First-principles data

Crystal  Space group  Case  Functional  Remark  Result
L12 FePd$_3$  -  (311) surface, film 3.5 angstroms in thickness  HSE03  doubtful: the cells may be in different spin or electronic states, so their differences needn't come from the stated change  net spin moment 1.11 μ_B/atom
ordered Ga$_{0.75}$Al$_{0.25}$P$_{0.75}$Sb$_{0.25}$  R3m  neutral V$_{\mathrm{P}}$ center (next to 4 Ga), cell size N$_{atoms}$ = 32  B3PW91  doubtful  net spin magnetisation per cell 0.500 μ_B; highest spin moment of any atom 0.128 μ_B